r2SCAN predicts that carbon in an interstitial position next to nitrogen in an interstitial position in Si (charge 0, Cs symmetry, local vibrational mode: the 5th highest of 6, mostly of atoms other than the defect's N and C) has a harmonic wavenumber of 580 cm^-1.
rev-vdW-DF2 predicts that the band of the torsion of OH bonded to Si (one mode per cell) at the reacting site before the step O-H* + SiH3(NiPr2) → O-SiH3* + HNiPr2 on amorphous SiO<sub>2</sub> surface carrying 4.1 × 10¹⁴ OH/cm² (simulation cell of 1.5 nm²) (remark: such values missed their lab check in r2SCAN+rVV10; one small patch, and a learned potential made the glass; less sure, as it couples to atoms that were held) has a harmonic wavenumber of 546 cm^-1.